DFT results

Calculations on SnCoGe (F-43m) with r2SCAN yield an energy of formation of 0.1 eV per atom.
Calculations on hexagonal tricobalt nitride (-2.25% biaxial strain parallel to (11-20)) with HISS (remark: doubtful: the cell isn't fully relaxed) yield a volume of 12 Å³ per atom.
Calculations on CdGa2PbAs4 (I-42m) with HSE06 yield a volume of 26 Å³ per atom.
With r2SCAN, we obtain for ZrPd (Cmcm) (remark: without LO-TO splitting) a top optical phonon of 185 cm⁻¹.
Calculations on Ca3HgF8 (Pm-3m) with TPSSh yield a calculated band gap of 4.6 eV.
Calculations on Lu2InSn3O6 (C2/m) (-3% biaxial strain parallel to (010)) with r2SCAN yield a lattice constant a of 5.600 Å, a lattice constant b of 10.28 Å, a lattice constant c of 6.849 Å, a density of 8.029 g/cm³, a mean distance to the nearest neighbour of 2.187 Å and a shortest distance from O to its first shell of neighbours of 2.147 Å.
With HISS, we obtain for RbK2ReO4 (I-4) (at 10 GPa) a calculated band gap of 4.5 eV.
With HSE12, we obtain for YPd2Al (P63/mmc) a calculated band gap of 0.0 eV.
Calculations on Mg2Zn2SeS3 (C2) with r2SCAN yield a static permittivity of 8.
With HSE06, we obtain for BaSi6N8O (Imm2) (at 6 GPa) a calculated band gap of 5.6 eV.
Calculations on scandium sesquisulfide (Immm) with PET-OMAD-S (machine-learned potential) yield a volume of 21 Å³ per atom.
With r2SCAN, we obtain for ordered Fe3Sn0.5Ge0.5 (P4/mmm) (using the Fe6GaGe cell parameters) a mean distance to the nearest neighbour of 2.539 Å and a mean distance from the Sn site to its 12 nearest neighbours of 2.618 Å.